RPBE//rev-vdW-DF2 gives HI adsorbed on (110)-oriented molybdenum after prior adsorption of 2.3 C₅H₅ groups per nm² (1.75 nm² surface supercell) (remark: the same calculation in rev-vdW-DF2 missed its lab check on clean surfaces; an adsorbed state may be short-lived; the clean surface's cell may differ in width) a ΔΔE_ads vs. clean surface (positive = weaker binding) of 0.32 eV.
optB88-vdW//rev-vdW-DF2 predicts that HCOO on Me-amd-precovered Rh(111) (2.5 Me-amd/nm²) (1.57 nm² cell, Me-amd: N,N'-dimethylacetamidinate) (remark: the same calculation in rev-vdW-DF2 missed its lab check on clean surfaces; the clean surface's cell may differ in width) has a ΔΔE_ads vs. clean surface (positive = weaker binding) of -0.16 eV.
RPBE//rev-vdW-DF2 gives Al(CH3)3 adsorbed on the CO-precovered Al-terminated RuAl(100) surface (11.2 CO/nm²) (1.07 nm² surface supercell) (remark: the same calculation in rev-vdW-DF2 missed its lab check on clean surfaces; it may split as it lands; it binds differently on the clean surface) a ΔΔE_ads vs. clean surface (positive = weaker binding) of 0.68 eV.
r2SCAN+rVV10//rev-vdW-DF2 gives IrCl(CO)3 on B/Ir(111) at an B precoverage of 21.3 atoms/nm² (1.03 nm² surface supercell) (remark: the same calculation in rev-vdW-DF2 missed its lab check on clean surfaces; the surface itself rearranges; an adsorbed state may be short-lived; it may split as it lands; the search may have missed a lower arrangement of the layer) a ΔΔE_ads vs. clean surface (positive = weaker binding) of 1.24 eV.
r2SCAN+rVV10//rev-vdW-DF2 gives SiHCl3 adsorbed on Si-terminated TaSi2(10-12) precovered with 7.9 Cl per nm² (1.53 nm² cell) (remark: the same calculation in rev-vdW-DF2 missed its lab check on clean surfaces; the surface itself rearranges; the layer rearranges into a lower form than its reference; an adsorbed state may be short-lived; may include a further rebuilding of the surface; the clean surface was searched harder than the layer) a ΔΔE_ads vs. clean surface (positive = weaker binding) of 0.10 eV.
RPBE//rev-vdW-DF2 gives Ti(N(CH3)2)4 adsorbed on Si-terminated C54-TiSi2(111) precovered with 7.7 CH3 per nm² (1.82 nm² surface supercell) (remark: the same calculation in rev-vdW-DF2 missed its lab check on clean surfaces; the surface itself rearranges; the clean surface was searched harder than the layer; it binds differently on the clean surface) a ΔΔE_ads vs. clean surface (positive = weaker binding) of 0.06 eV.
rev-vdW-DF2 gives AlI3 on Al/Ni-terminated NiAl(110) + 2.4 dmap/nm² precoverage (1.64 nm² cell, dmap: 1-dimethylamino-2-propoxide) (remark: this method missed its lab check on clean surfaces; it may split as it lands; the layer has a lower arrangement that the search missed; the clean surface's cell may differ in width) a ΔΔE_ads vs. clean surface (positive = weaker binding) of 0.48 eV.
optB88-vdW//rev-vdW-DF2 predicts that CH3CHI on Ru(0001) precovered with 1.3 ethylbenzene molecules per nm² (1.59 nm² cell, PhEt: ethylbenzene) (remark: the same calculation in rev-vdW-DF2 missed its lab check on clean surfaces; an adsorbed state may be short-lived; the clean surface's cell may differ in width) has a ΔΔE_ads vs. clean surface (positive = weaker binding) of -0.08 eV.